Simulation summary

Gd₂CN₂O₂ (P-3m1, #164), +1.5% biaxial strain in the (0001) plane
functional: HSE06
theoretical band gap Eg: 4.9 eV

Ba2AuN (Cmcm)
functional: r2SCAN
structural energy difference relative to the R-3m form: 7.30 meV atom⁻¹

AgLuSrSSe₂ (Cmcm, #63), on the lattice of SrScAgSSe2
functional: HSE06
theoretical minimum direct band gap: 2.659 eV

TlY₂RbSe₄ (P-6m2, #187)
functional: PBEsol
CBM effective mass: 0.65 m_0

SnMg₃Si₂O₈ (C2/m, #12)
functional: LDA
remark: doubtful: it includes the strain energy of another functional's geometry
formation energy: -2.8 eV atom⁻¹

orthorhombic AgCNS, -1% uniaxial strain along [001]
functional: r2SCAN
CBM effective mass: 0.84 m_0

AuAgLa₂O₄ (P-1, #2), +2% uniaxial strain along [010]
functional: PBEsol
CBM effective mass: 0.55 m_0

Mo3Ag (Pm-3n), on the lattice of Mo3Ir
functional: HSE06
electronic DOS in a window of about ±0.2 eV centered on the Fermi energy: 0.560 states/eV per atom

C₄Te₆ (P2₁/c, #14), at 2 GPa
functional: r2SCAN0
remark: doubtful
theoretical band gap Eg: 1.4 eV

WNbSi₂C₄ (P3m1, #156)
functional: WC
remark: doubtful: it includes the strain energy of another functional's geometry
formation energy: 0.1 eV atom⁻¹

GaIn₃N₂As₂ (Pmm2, #25)
functional: HSE06
theoretical band gap Eg: 0.0 eV

SnRh₂U₂ (P4/mbm, #127), +4.5% biaxial strain in the (001) plane, other dimensions held
functional: PET-OMat-S (machine-learned potential)
strain energy per atom: 63.24 meV atom⁻¹
average in-plane normal stress (+ tensile, − compressive): 9.772 GPa